At the r2SCAN level, the polar Pca2₁ phase of Hf0.5Zr0.5O2 with 3.12 cat.% Ba and compensating vacancies on 1.56% of O sites ((001) layer, -3% biaxial strain, one quasi-random Zr16Hf15BaO63 structure, lowest polarization-inversion path found with no constraint on the path, 32 formula units) (remark: not checked against measurements; the path passes a structure below both polar states) shows a switching barrier of 24.2 meV per formula unit.